We ran DFT-HSE06 on a defect pair of P at the Si position and interstitial H (P_Si–H_i) in 4H-silicon carbide (4H polytype, charge +1, spin 1/2, on the hexagonal site of Si, about C3v symmetry, nucleus: C with 4 Si at 1.87 to 1.90 Å, 3.55 Å from the atom with the most spin, mean of 3 alike) (remark: this charge is never the stable one) and found that its isotropic ¹³C hyperfine coupling a is 4.25 MHz, its axial ¹³C hyperfine coupling b (A∥ = a + 2b) is 0.24 MHz and its net spin on the atom (in its Voronoi cell) is 0.000 electrons.